crystal	symmetry	system	method	remark	result
Y2ScGa2	P4/mbm, no. 127	-	r²SCAN	-	density of states N(E) averaged over approximately EF ± 0.4 eV 0.878 states/eV per atom
Sr2FeAuO6	R-3, no. 148	Ca substitutional on Sr, 1-in-6 replacement	HISS	not the ground state	calculated largest spacing between adjacent energy levels near the Fermi level 2.028 eV; calculated HOMO-LUMO energy gap ΔEHL 2.028 eV; total magnetization of the cell 15 μ_B; maximum spin magnetic moment on a single atom 4.163 μ_B
ZnAl2Se4	Fd-3m	-	GGA-PBEsol	-	formation energy -0.81 eV/atom
MgBi2O4	C2/m, no. 12	(010) facet, t_film = 8.4 Å	HSE	-	conduction band minimum below the vacuum level 2.63 eV